Simulation summary

formation of PtOCl₂(CO)₂ and N₂ from PtCl₂(CO)₂ and N₂O by gas-phase O-atom transfer / PW6B95-D3(BJ) on a saddle from the learned potential OrbMol-v2 (remark: not checked against measurements; DFT didn't confirm this saddle; strong spin-orbit coupling is left out; a far lower saddle may exist) / E_el(TS) − ΣE_el(isolated reactants) for the singlet path: 260.2 kJ mol⁻¹
gas-phase ligand-exchange reaction CuI + TiCl₄ → CuCl + TiCl₃I / PW6B95-D3(BJ) on a saddle from the learned potential OrbMol-v2 (remark: not checked against measurements; DFT didn't confirm this saddle) / electronic energy of the transition state for step 1 of 2 on the singlet pathway relative to the separated reactants: -59.1 kJ mol⁻¹
gas-phase reaction IrHF₅ + H₂ → IrH₂F₄ + HF / PBE0-D3(BJ) on a saddle from the learned potential OrbMol-v2 (remark: not checked against measurements; DFT didn't confirm this saddle; a far lower saddle may exist; strong spin-orbit coupling is left out) / transition-state electronic energy relative to the separated reactants (doublet path, step 2 of 2): 33.5 kJ/mol
the gas-phase protolysis PtHF5 + H2 → PtH2F4 + HF / PBE0-D3(BJ) on a saddle from the learned potential OrbMol-v2 (remark: not checked against measurements; DFT didn't confirm this saddle; a species has a lower, rearranged form; strong spin-orbit coupling is left out) / transition-state electronic energy relative to the separated reactants, triplet path, step 1 of 2: 22.6 kJ mol⁻¹
the gas-phase ligand exchange Ga(C2H5)(CH3)2 + Zn(C2H5)2 → Ga(C2H5)2(CH3) + Zn(C2H5)(CH3) / PBE0-D3(BJ) on a saddle from the learned potential OrbMol-v2 (remark: not checked against measurements; DFT didn't confirm this saddle) / E_el(TS) − ΣE_el(isolated reactants) for the singlet path: -33.2 kJ mol⁻¹
gas-phase ligand-exchange reaction Ti(CH₃)Cl₃ + AlI₃ → TiCl₃I + Al(CH₃)I₂ / PW6B95-D3(BJ) on a saddle from the learned potential OrbMol-v2 (remark: not checked against measurements; DFT didn't confirm this saddle) / E_el(TS) − ΣE_el(isolated reactants) for the singlet path: 2.5 kJ mol⁻¹
gas-phase reaction Hf(CH3O)3Cp + Si(OH)3(Si(OH)3) → Hf(Si(OH)3)(CH3O)2Cp + Si(OH)3(OCH3), second reactant: a molecular model of an oxygen vacancy, which is an Si-Si bond; surface modeled: silica / PW6B95-D3(BJ) on a saddle from the learned potential OrbMol-v2 (remark: not checked against measurements; DFT didn't confirm this saddle) / electronic energy of the transition state for step 2 of 2 on the singlet pathway relative to the separated reactants: -26.4 kJ mol⁻¹
gas-phase reaction Ir(hfac)(CO)₂ + HCOOH → Ir(HCOO)(CO)₂ + Hhfac, Hhfac: hexafluoroacetylacetone (enol), hfac: hexafluoroacetylacetonate / PBE0-D3(BJ) on a saddle from the learned potential OrbMol-v2 (remark: not checked against measurements; DFT didn't confirm this saddle) / E_el(TS) − ΣE_el(isolated reactants) for the singlet path: 13.3 kJ mol⁻¹
gas-phase ligand-exchange reaction Ta(CH₃)₃Br₂ + Al(CH₃)₃ → Ta(CH₃)₄Br + Al(CH₃)₂Br / PBE0-D3(BJ) on a saddle from the learned potential OrbMol-v2 (remark: not checked against measurements; DFT didn't confirm this saddle) / E_el(TS) − ΣE_el(isolated reactants) for the singlet path: -32.6 kJ mol⁻¹
gas-phase reaction Si(CH3)2(N(CH3)2)2 + Si(OH)3(Si(OH)3) → Si(CH3)2(N(CH3)2)(Si(OH)3) + Si(OH)3(N(CH3)2), second reactant: a molecular model of an oxygen vacancy, which is an Si-Si bond; surface modeled: silica / PBE0-D3(BJ) on a saddle from the learned potential OrbMol-v2 (remark: not checked against measurements; DFT didn't confirm this saddle) / E_el(TS) − ΣE_el(isolated reactants) for the singlet path: 124.0 kJ mol⁻¹
gas-phase reaction MoH2Cp2 + cyclo[NHSiH2NHSiH2] → MoH(NHSiH2NHSiH3)Cp2, second reactant: a molecular model of a silazane ring of two Si; surface modeled: silicon nitride / PW6B95-D3(BJ) on a saddle from the learned potential OrbMol-v2 (remark: not checked against measurements; DFT didn't confirm this saddle; a structure keeps a stray imaginary mode) / E_el(TS) − ΣE_el(isolated reactants) for the singlet path: 151.4 kJ mol⁻¹
gas-phase protolysis Ir(cod)Cp + HCl → Ir(cod)Cl + CpH, cod: 1,5-cyclooctadiene / PBE0-D3(BJ) on a saddle from the learned potential OrbMol-v2 (remark: not checked against measurements; DFT didn't confirm this saddle) / E_el(TS) − ΣE_el(isolated reactants) for the singlet path: 74.5 kJ mol⁻¹
gas-phase ligand-exchange reaction RhF₆ + AlI₃ → RhF₅I + AlFI₂ / PBE0-D3(BJ) on a saddle from the learned potential OrbMol-v2 (remark: not checked against measurements; DFT didn't confirm this saddle) / transition-state electronic energy relative to the separated reactants (quartet path, step 2 of 2): -381.8 kJ/mol
the gas-phase ligand exchange Ti(N(CH3)2)2Cl2 + AlH3 → TiH(N(CH3)2)2Cl + AlH2Cl / r2SCAN-D4 on a saddle from the learned potential OrbMol-v2 (remark: not checked against measurements; DFT didn't confirm this saddle) / electronic energy of the transition state for step 1 of 2 on the singlet pathway relative to the separated reactants: -72.0 kJ mol⁻¹
the gas-phase oxidative addition Mo(CO)5 + GeH4 → MoH(GeH3)(CO)5 / PBE0-D3(BJ) on a saddle from the learned potential OrbMol-v2 (remark: not checked against measurements; DFT didn't confirm this saddle) / electronic energy of the transition state for step 2 of 2 on the singlet pathway relative to the separated reactants: 186.1 kJ mol⁻¹
gas-phase oxidative-addition pathway from MoI₄ + HI to MoHI₅ / r2SCAN-D4 on a saddle from the learned potential OrbMol-v2 (remark: not checked against measurements; DFT didn't confirm this saddle) / E_el(TS) − ΣE_el(isolated reactants) for the singlet path: 71.0 kJ mol⁻¹